First-principles data

Formula, Space group, Method, Energy of formation [eV/atom]
NaAuS, Cmcm, r²SCAN, -0.77